Simulation summary

PBEsol gives wurtzite GaN (space group P63mc) a cell length a of 3.183 Å and a lattice constant c of 5.185 Å. In experiments on it, a = 3.19, c = 5.189 Å (wurtzite, 298 K). revTPSS predicts that W3Al2O12 (space group Pbcn, No. 60) has an E_f of -2.35 eV atom⁻¹.